DFT results

With r²SCAN+rVV10, we obtain for ordered Rb0.5K0.5Se (P-62m) a computed Kane energy of the transition across the least direct gap of 0.12 eV.

Calculations on RbZn4As3 (P4/mmm) with r²SCAN+rVV10 yield a computed Kane energy of the transition across the least direct gap of 0.05 eV and a computed height of the onset of absorption above the band gap of 1.07 eV.

With r2SCAN, we obtain for silicon dichloride (Pnma) a computed Kane energy of the transition across the least direct gap of 2.28 eV.

Calculations on RbAgBr2 (Cmcm) with r²SCAN+rVV10 yield a computed Kane energy of the transition across the least direct gap of 1.06 eV.

With r²SCAN+rVV10, we obtain for BaYAgTe3 (Cmcm) a computed Kane energy of the transition across the least direct gap of 0.02 eV.

Calculations on Cd2ZnO3 (Cmc21) with r2SCAN yield a computed Kane energy of the transition across the least direct gap of 2.83 eV and a computed height of the onset of absorption above the band gap of 0.08 eV.

Calculations on Cs2BiH (Pnma) with r2SCAN yield a computed Kane energy of the transition across the least direct gap of 0.00 eV and a computed height of the onset of absorption above the band gap of 0.27 eV.

Calculations on CdSnSeBr2 (Cmcm) (gap: HSE06, wavelength: 589, thickness: 500) with r2SCAN yield a computed Kane energy of the transition across the least direct gap of 0.07 eV.